* orthorhombic K2CuSb (Cmcm, #63): r²SCAN Voigt–Reuss–Hill shear modulus 9.09 GPa, Hill-averaged Young's modulus 23.67 GPa, Poisson's ratio (Hill) 0.302, vL (polycrystal) 3.085 km s⁻¹, transverse sound velocity vt of the polycrystalline aggregate 1.643 km s⁻¹, ΘD (elastic) 171.3 K
* Ag2Au7Cu (Pm): EAM (force field) Voigt–Reuss–Hill shear modulus 32.93 GPa, Hill-averaged Young's modulus 92.20 GPa, maximum zone-centre vibrational frequency of the computational cell 159.3 cm^-1, Poisson's ratio (Hill) 0.400, vL (polycrystal) 3.428 km s⁻¹, transverse sound velocity vt of the polycrystalline aggregate 1.401 km s⁻¹
* tetragonal Rb2K2Mg4Bi3Sb (I4mm, #107): r²SCAN Voigt–Reuss–Hill shear modulus 13.54 GPa, Hill-averaged Young's modulus 33.59 GPa, RbKMg2Bi2–RbKMg2Sb2 mixing energy (P4mm endmembers as reference) 1.253 meV atom⁻¹, Poisson's ratio (Hill) 0.240, vL (polycrystal) 3.001 km s⁻¹, transverse sound velocity vt of the polycrystalline aggregate 1.754 km s⁻¹
* tetragonal CuNiCo6Al4 (I4/mmm, #139): r²SCAN (remark: doubtful) Voigt–Reuss–Hill shear modulus 91.85 GPa, Hill-averaged Young's modulus 233.8 GPa, maximum zone-centre vibrational frequency of the computational cell 394.9 cm^-1, Poisson's ratio (Hill) 0.273, vL (polycrystal) 6.420 km s⁻¹, transverse sound velocity vt of the polycrystalline aggregate 3.588 km s⁻¹
* trigonal Cd2HgZn3Te6 (P31m, #157): r²SCAN Voigt–Reuss–Hill shear modulus 18.17 GPa, Hill-averaged Young's modulus 47.88 GPa, maximum zone-centre vibrational frequency of the computational cell 170.7 cm^-1, Poisson's ratio (Hill) 0.318, vL (polycrystal) 3.348 km s⁻¹, transverse sound velocity vt of the polycrystalline aggregate 1.731 km s⁻¹
* orthorhombic Sr2Ag (Pnma, #62): PET-OMAD-S (machine-learned potential) Voigt–Reuss–Hill shear modulus 8.47 GPa, Hill-averaged Young's modulus 22.14 GPa, Poisson's ratio (Hill) 0.307, vL (polycrystal) 2.661 km s⁻¹, transverse sound velocity vt of the polycrystalline aggregate 1.405 km s⁻¹, ΘD (elastic) 140.9 K
* monoclinic TiV2Nb2Cr2 (C2/m, #12): MACE-MPA-0 (machine-learned potential) Voigt–Reuss–Hill shear modulus 39.53 GPa, Hill-averaged Young's modulus 109.9 GPa, maximum zone-centre vibrational frequency of the computational cell 236.0 cm^-1, Ti3Nb2Cr2–V3Nb2Cr2 mixing energy (C2/m endmembers as reference) -12.80 meV atom⁻¹, Poisson's ratio (Hill) 0.390, vL (polycrystal) 5.559 km s⁻¹
* tetragonal Ta2W2VC5 (I4/mmm, #139): PET-OMAD-S (machine-learned potential) Voigt–Reuss–Hill shear modulus 145.9 GPa, Hill-averaged Young's modulus 378.7 GPa, stiffness matrix element C11 511.8 GPa, stiffness matrix element C12 290.6 GPa, stiffness matrix element C13 163.1 GPa, stiffness matrix element C33 559.0 GPa